{"compound": "Sr3CaGa2", "space_group": "Immm, no. 71", "method": "r²SCAN", "magnetisation [T]": 0.014, "spin polarisation at Fermi level [%]": 48}
{"compound": "CaLa2SnO", "space_group": "P4/mmm, no. 123", "method": "r2SCAN+rVV10", "magnetisation [T]": 0.057, "spin polarisation at Fermi level [%]": 17}
{"compound": "Na3VSi4O11·H2O", "space_group": "P-1, no. 2", "method": "r2SCAN+U", "magnetisation [T]": 0.090}
{"compound": "Ba9Sb3N2", "space_group": "P-3m1, no. 164", "method": "r2SCAN+rVV10", "magnetisation [T]": 0.025, "spin polarisation at Fermi level [%]": 4}
{"compound": "Nb4Co2N", "space_group": "Fd-3m, no. 227", "method": "r²SCAN", "magnetisation [T]": 0.36, "spin polarisation at Fermi level [%]": -74}
{"compound": "Ni2Pt", "space_group": "Cm", "method": "r²SCAN", "magnetisation [T]": 0.62, "spin polarisation at Fermi level [%]": -67}
{"compound": "Sc6PdGa3", "space_group": "P21/m", "method": "r²SCAN", "magnetisation [T]": 0.093, "spin polarisation at Fermi level [%]": 7}
{"compound": "BaNi(SeO4)2", "space_group": "R-3, no. 148", "method": "r2SCAN+U", "magnetisation [T]": 0.14}